Q: What does HISS give for a vacant O site near the amorphous HfO2/monolayer MoS2 interface (in a-HfO2, 4.2 Å from interface 1, site bonded to 3 Hf, EF at the monolayer MoS2 VBM, referenced to molecular O2) (remark: one site in one model; not checked against measurements)?
A: The formation energy (charge +1) is 3.49 eV and the formation energy (charge 0) is 6.40 eV.

Q: What does r2SCAN meta-GGA give for missing O atom near the interface of amorphous HfO2 with amorphous InGa3Zn2O8 (site with 2 Ga and 1 In neighbors in amorphous InGa3Zn2O8, 2.5 Å away from interface 1, electron chemical potential at the a-InGa3Zn2O8 VBM, with respect to O2 molecules) (remark: one site in one model; not checked against measurements)?
A: The formation energy (charge 0) is 3.33 eV.

Task: estimate the HISS result for one Cl atom replacing one O atom in amorphous In-Ga-Zn oxide (In:Ga:Zn atomic ratio 10:1:1) (O site with In nearest neighbors at 2.15, 2.15, 2.21 and 2.21 Å before doping, EC − EF = 0, energies referred to ½Cl2 and ½O2) (remark: a learned potential made the glass; not checked against measurements; one site in one model).
Answer: formation energy (charge +1) 3.16 eV

Task: estimate the r2SCAN meta-GGA result for an O vacancy near the interface of SiO2 on the polar faces of GaN (1.2 Å into the amorphous SiO2 from interface 1, the Ga face, (0001), of GaN against SiO2, at a site bonded to 1 Ga + 1 Si, Fermi level at the VBM of GaN, against O2 molecules) (remark: one site in one model; not checked against measurements).
Answer: formation energy (charge +2) 1.84 eV, formation energy (charge +1) 3.77 eV and formation energy (charge 0) 5.18 eV